Cu2ZrO4 [Imma] by DFT (r2SCAN) → formation enthalpy -1.82 eV per atom